Computed values

Task: estimate the r²SCAN result for AlBa2Ge [P2_1/m].
Answer: volume 35 Å³/atom

Task: estimate the r2SCAN+rVV10 result for K3O [R-3].
Answer: volume 40 Å³/atom

Task: estimate the r²SCAN result for Re2NpBa3N8 [P-3m1].
Answer: volume 18 Å³/atom

Q: What does r²SCAN give for AlFr2F6 [Fm-3m]?
A: The volume is 21 Å³/atom.

Q: What does revTPSS give for half-Heusler CoZrSb?
A: The volume is 18 Å³/atom.

Task: estimate the r2SCAN+rVV10 result for niobium triiodide [C2/c].
Answer: volume 36 Å³/atom

Q: What does r²SCAN give for barium monofluoride [I-43m]?
A: The volume is 34 Å³/atom.

Q: What does r2SCAN+rVV10 give for Mn3VSe4 [Cmm2]?
A: The volume is 25 Å³/atom.

Q: What does r2SCAN+rVV10 give for U2K2RbS7 [Cmcm]?
A: The volume is 29 Å³/atom.

Task: estimate the r2SCAN+rVV10 result for Nb2CuSe4S2 [C2/m].
Answer: volume 21 Å³/atom

Task: estimate the r2SCAN+U+rVV10 result for PdNiI4 [C2/m].
Answer: volume 32 Å³/atom

Task: estimate the r²SCAN result for La2Ag3 [Cmcm].
Answer: volume 26 Å³/atom